Simulation summary

## BaEuMnS3 (space group Cmcm)
DFT-HSE06 results
calculated band gap: 0.99 eV

## Y6NS5 (space group C2/m)
DFT-r2SCAN results
interband ε2 (0.5 eV): 58
interband ε2 (0.75 eV): 38
interband ε2 (1 eV): 24
interband ε2 (1.25 eV): 12
interband ε2 (1.5 eV): 6.2
interband ε2 (2 eV): 2.9

## Ni2Mn3O8 (space group C2/m)
r2SCAN+U results
elastic constant (C46): 3.0 GPa

## Y2MnPt9 (space group P4/mmm)
DFT-r2SCAN results
states at Fermi level with spin-orbit coupling: 0.82 per eV per atom
cohesive energy with spin-orbit coupling: 5.63 eV/atom

## EuGa (space group C2/m)
DFT-r2SCAN results
states at the Fermi level: 0.75 per eV per atom

## Cu2AgIn (space group Fm-3m)
DFT-r2SCAN results
states at the Fermi level: 0.25 per eV per atom

## Mn2AsO6 (space group P42/mnm)
r2SCAN+U results
site moments (Mn): 3.09 μB
site moments (As): 0.03 μB

## Cs3Sr2UO6 (space group C2/m)
r2SCAN+U results
sizes of spin moments (with spin-orbit coupling, U): 0.84 μB
net spin moment (with spin-orbit coupling): 0.94 μB per formula unit

## Rb3Tl3CaBr8 (space group R-3m)
r2SCAN+rVV10 results
electron mass (in the ab plane): 0.50 m_e
electron mass (along c): 1.1 m_e

## Ac2ScMoO6 (space group P21/c)
r2SCAN+U results
calculated band gap: 3.01 eV

## Cu4Au3Ga (space group Immm)
DFT-r2SCAN results
absorption of a small sphere in water (400 to 700 nm): 23 μm²/μm³
absorption of a small sphere in water (700 to 1350 nm): 1.7 μm²/μm³

## Sc3Ru3Ga2B (space group P-62m)
DFT-r2SCAN results
states at the Fermi level per eV per atom of its element (Sc 3d): 0.41
states at the Fermi level per eV per atom of its element (Ru 4d): 0.34
states at the Fermi level per eV per atom of its element (Ga 4s): 0.023
states at the Fermi level per eV per atom of its element (Ga 4p): 0.36
states at the Fermi level per eV per atom of its element (B 2p): 0.17

## CsRbRuF6 (space group P312)
DFT-r2SCAN results
energy of formation: -2.54 eV/atom

## Y3ZnS2 (space group Immm)
DFT-r2SCAN results
elastic constant (C44): 33.4 GPa
elastic constant (C55): 79.7 GPa
elastic constant (C66): 34.6 GPa

## Ta2BSb (space group P63/mmc)
DFT-r2SCAN results
unscreened plasma energy of free electrons: 3.20 eV
least unscreened plasma energy over polarisations: 2.85 eV
lowest plasmon: 20.41 eV
plasmonic quality −ε1/ε2 at 633 nm: 0.14
sunlight absorbed by an opaque piece: 46 %
daylight through a 10 nm film: 29 %

## CrPt9Ga2 (space group P4/mmm)
DFT-r2SCAN results
plasma frequency: 3.63 eV
rms Fermi velocity: 2.71 ×10⁵ m/s
resistivity times mean free path: 12.1 ×10⁻¹⁶ Ω m²
lowest plasma frequency: 3.07 eV
highest plasma frequency: 3.88 eV
resistivity times mean free path along best axis: 10.6 ×10⁻¹⁶ Ω m²

## AgCu2GaS4 (space group I-42m)
DFT-r2SCAN results
elastic constant (C11): 92.1 GPa
elastic constant (C12): 79.6 GPa
elastic constant (C13): 71.6 GPa
elastic constant (C33): 91.8 GPa
elastic constant (C44): 25.2 GPa
elastic constant (C66): 35.9 GPa

## Mg2Zr3Ag2 (space group Cmmm)
DFT-r2SCAN results
absorption of a small sphere in water (400 to 700 nm): 15 μm²/μm³
absorption of a small sphere in water (700 to 1350 nm): 3.6 μm²/μm³

## Zr3AuZn8 (space group R3m)
DFT-r2SCAN results
plasma frequency: 1.95 eV
rms Fermi velocity: 2.13 ×10⁵ m/s
resistivity times mean free path: 30.0 ×10⁻¹⁶ Ω m²
lowest plasma frequency: 1.63 eV
highest plasma frequency: 2.09 eV
resistivity times mean free path along best axis: 26.3 ×10⁻¹⁶ Ω m²

## HfTa5B4 (space group P4/m)
DFT-r2SCAN results
reflectance (450 nm): 50 %
reflectance (550 nm): 52 %
reflectance (633 nm): 49 %
reflectance (650 nm): 48 %

## TiNb5Mo6 (space group Immm)
DFT-r2SCAN results
permittivity at 633 nm (ε1): -3.2
permittivity at 633 nm (ε2): 20

## Zr2V3Ir (space group R-3m)
DFT-r2SCAN results
volume: 16.5 Å³/atom

## Mn3Ta2S8 (space group Pbam)
DFT-r2SCAN results
volume: 20.3 Å³/atom

## Ta4AlP (space group P4/mcc)
DFT-r2SCAN results
remark: metallic, and in good metals electrons carry most of the heat
bulk over shear modulus: 2.12
longitudinal sound speed: 5.07 km/s
transverse sound speed: 2.73 km/s
mean sound speed: 3.05 km/s
Debye temperature: 358 K
minimum lattice thermal conductivity: 0.91 W/(m K)